First-principles data

HSE06 with spin–orbit coupling gives n-type conduction in selenium monosulfide (SeS) (C2, no. 5) a 300 K Seebeck coefficient when doped to 1e+18 carriers per cubic centimeter of -606 μV K⁻¹, a 300 K Seebeck coefficient when doped to 1e+19 carriers per cubic centimeter of -409 μV K⁻¹, a 300 K Seebeck coefficient when doped to 1e+20 carriers per cubic centimeter of -221 μV K⁻¹ and a 300 K Seebeck coefficient when doped to 1e+21 carriers per cubic centimeter of -70 μV K⁻¹. HSE06 with spin–orbit coupling predicts that n-type conduction in scheelite-type lead molybdate has a 300 K Seebeck coefficient when doped to 1e+18 carriers per cubic centimeter of -656 μV K⁻¹, a 300 K Seebeck coefficient when doped to 1e+19 carriers per cubic centimeter of -457 μV K⁻¹, a 300 K Seebeck coefficient when doped to 1e+20 carriers per cubic centimeter of -260 μV K⁻¹ and a 300 K Seebeck coefficient when doped to 1e+21 carriers per cubic centimeter of -76 μV K⁻¹.